{"compound": "Sb2Te2O7", "space_group": "C2/m", "method": "hybrid DFT (HSE06)", "enthalpy of formation [eV per atom]": -1.02}
{"compound": "K2WO2F4", "space_group": "C2/m", "method": "DFT-PBEsol", "enthalpy of formation [eV per atom]": -2.56}
{"compound": "Hg3LiPd2Y6", "space_group": "I4mm", "method": "DFT (r2SCAN)", "enthalpy of formation [eV per atom]": -0.62}
{"compound": "Pd6InCd2MgSi2", "space_group": "R3m", "method": "AM05", "remark": "doubtful: it includes the strain energy of another functional's geometry", "enthalpy of formation [eV per atom]": -0.55}
{"compound": "Zn4Cd3S7", "space_group": "R3m", "method": "PET-OMat-S (machine-learned potential)", "enthalpy of formation [eV per atom]": -0.72}
{"compound": "Zn3SnSe3Te", "space_group": "P3m1", "method": "PET-OMat-S (machine-learned potential)", "enthalpy of formation [eV per atom]": -0.50}
{"compound": "RbCsH2I4", "space_group": "I422", "method": "PBEsol+D3", "enthalpy of formation [eV per atom]": -1.08}
{"compound": "Nb4Si3GeSe4", "space_group": "I-42m", "method": "optB88-vdW", "enthalpy of formation [eV per atom]": -0.56}
{"compound": "GaPt2Ag", "space_group": "I4/mmm", "method": "hybrid DFT (HSE06)", "remark": "doubtful: it includes the strain energy of another functional's geometry", "enthalpy of formation [eV per atom]": -0.44}
{"compound": "Ga2InN3", "space_group": "P3m1", "method": "hybrid DFT (HSE06)", "enthalpy of formation [eV per atom]": -0.28}
{"compound": "PtBaTl2O4", "space_group": "I-4m2", "method": "OFR2", "enthalpy of formation [eV per atom]": -1.12}
{"compound": "Au2GaAlO4", "space_group": "Pnnm", "method": "optB88-vdW", "remark": "doubtful: it includes the strain energy of another functional's geometry", "enthalpy of formation [eV per atom]": -1.71}
{"compound": "ZrTiZnGa", "space_group": "I-4m2", "method": "MS1", "enthalpy of formation [eV per atom]": -0.43}
{"compound": "NbRhCo2", "space_group": "P4/mmm", "method": "DFT-PBEsol", "enthalpy of formation [eV per atom]": -0.31}
{"compound": "PdBaGe3", "space_group": "I4mm", "method": "MS-B86bl", "enthalpy of formation [eV per atom]": -0.63}
{"compound": "Ru5W3", "space_group": "P-6m2", "method": "PET-OMAD-S (machine-learned potential)", "enthalpy of formation [eV per atom]": 0.08}
{"compound": "VAlO4", "space_group": "F-43m", "method": "SCAN+rVV10", "enthalpy of formation [eV per atom]": -2.89}
{"compound": "InPd2La", "space_group": "R-3m", "method": "TM", "enthalpy of formation [eV per atom]": -0.73}
{"compound": "Au2WNb", "space_group": "Pmmm", "method": "DFT (r2SCAN)", "enthalpy of formation [eV per atom]": 0.19}
{"compound": "AuInO2", "space_group": "P63/mmc", "method": "N12", "enthalpy of formation [eV per atom]": -0.96}
{"compound": "SnCu3", "space_group": "I4/mmm", "method": "MACE-MPA-0 (machine-learned potential)", "enthalpy of formation [eV per atom]": 0.02, "experiment": "SnCu3 (phase not stated): formation enthalpy -8 kcal/mol"}
{"compound": "Nb3TaPN3", "space_group": "Cm", "method": "DFT (r2SCAN)", "enthalpy of formation [eV per atom]": -1.06}
{"compound": "RuV3", "space_group": "Immm", "method": "optPBE-vdW", "enthalpy of formation [eV per atom]": -0.30}
{"compound": "BaSiCl4F2", "space_group": "I4/mmm", "method": "DFT-PBEsol", "enthalpy of formation [eV per atom]": -2.22}
{"compound": "Pd8SnGe", "space_group": "C2/m", "method": "WC", "enthalpy of formation [eV per atom]": -0.23}
{"compound": "Sc4Zr2ZnGaC2", "space_group": "I4/mmm", "method": "r2SCAN-L", "enthalpy of formation [eV per atom]": -0.63}
{"compound": "PdZrSi", "space_group": "Pnma", "method": "DFT-PBEsol", "enthalpy of formation [eV per atom]": -1.09}
{"compound": "WTiV2S8", "space_group": "Pmm2", "method": "HSE06+D3(BJ)", "enthalpy of formation [eV per atom]": -1.14}
{"compound": "PtScY", "space_group": "P4/nmm", "method": "PET-OMat-S (machine-learned potential)", "enthalpy of formation [eV per atom]": -0.92}
{"compound": "GaPtCa", "space_group": "P63/mmc", "method": "DFT-PBEsol", "enthalpy of formation [eV per atom]": -0.83}
{"compound": "Hg4SSe2Te", "space_group": "C2/m", "method": "PET-OMAD-S (machine-learned potential)", "enthalpy of formation [eV per atom]": -0.09}
{"compound": "Zn5CaS4Se2", "space_group": "P3m1", "method": "DFT-PBEsol", "enthalpy of formation [eV per atom]": -0.88}